DFT results

Crystal & Space group & System & expt. & Theory & Remark & Result \\
\hline
VTi2C3 & I4/mmm & N_C defect (next to 5 Ti and 1 V), 6.67% N doping & - & DFT (r2SCAN) & - & DOS near E_F (about ±0.4 eV) 0.366 states/eV per atom \\
GaCd2CuS4 & Cm & Sn_Ga defect, on 1 of 4 sublattice sites & - & r2SCAN+rVV10 & doubtful: the moment doesn't fit the electron count, so bands are partly filled on this k-mesh & net spin magnetization integrated over the cell 0.549 μB; max. atomic spin moment m_s 0.094 μB \\
rhombohedral graphite (carbon) & R-3m & - & a = 2.461, c = 10.062 Å (rhombohedral graphite) & r2SCAN+rVV10 & - & a 2.455 angstrom; c-axis lattice parameter 10.06 angstrom \\
rhombohedral cadmium metastannate & - & Sc_Sn defect, on 1 of 8 sublattice sites & - & hybrid DFT (HSE06) & - & energy of substitution -2.06 eV \\
AlTe & Fm-3m & - & - & vdW-DF-cx & - & calculated band gap 0.00 eV \\
MoTiW2S8 & Pmm2 & neutral V_S defect (next to 1 Mo and 2 W), supercell of 24 atoms & - & r2SCAN+D3(BJ) & - & DOS near E_F (about ±0.4 eV) 0.302 states/eV per atom \\
LaRhCuZn & R3m & (11-20) surface, 6.4 Å film & - & r2SCAN+SOC & - & DOS near E_F (about ±0.2 eV) 0.480 states/eV per atom \\
Ni3Fe2Mn & Amm2 & (010) slab, 5.2 Å thin film & - & DFT (r2SCAN) & - & WF 4.48 eV \\
Pd2La2SiAs & P-6m2 & (11-20) slab, 8.6 Å thin film & - & optPBE-vdW & - & WF 3.94 eV \\
W2N3 (ditungsten trinitride) & - & C_N defect (3-fold site) in a sheet, on 1 of 21 sublattice sites & - & HISS & doubtful & WF 7.77 eV \\
Ag3Au & Cmcm & (010) slab, 9.9 Å thin film & - & DFT-PBEsol & doubtful & DOS near E_F (about ±0.2 eV) 0.302 states/eV per atom \\
TiCr2Ag2Se6 & P-31m & (10-10) slab, 10.8 Å thin film & - & DFT (r2SCAN) & - & mean nearest-neighbour distance 2.503 angstrom; separation of the film's two opposite outermost atomic planes 9.562 angstrom; minimum interatomic distance 2.411 angstrom \\
WTaGe & P31m & Hf_Ta defect, on 1 of 9 sublattice sites & - & DFT (r2SCAN) & - & energy of substitution -0.62 eV \\
Al5CoIr4 & P4/mmm & (101) slab, 11.6 Å thin film & - & PET-OMat-S (machine-learned potential) & - & surface formation energy 2.61 J/m² \\
PtLa2Si2 & C2/m & (010) slab, 8.6 Å thin film & - & HSE03 & - & WF 3.32 eV \\
PdVTe4 & - & Cr_V defect in a sheet, on 1 of 6 sublattice sites & - & DFT-PBEsol & - & energy of substitution 0.58 eV \\